hydrogen-terminated silicon (111) with one hydrogen atom on every surface atom, band of the Si-H stretch of SiH bonded to three Si (3 modes per cell) at the reacting site after the step Si-H* + MoO2Cl2 → Si-MoO2Cl* + HCl, supercell cross-section 1.2 nm² by r²SCAN+rVV10 (remark: the product may have lower forms) → mean length of the bonds involved in the stretch 1.491 Å, longitudinal Cartesian force constant between the bonded atoms 16.2 eV/Å²
3R-MoS₂ [R3m], Ti_Mo by G0W0@r²SCAN + r²SCAN+rVV10 relaxation energies (remark: less sure for a partly filled d or f shell; not converged with the cell's size; not checked against measurements) → (-1/-2) double acceptor level above the valence band 0.74 eV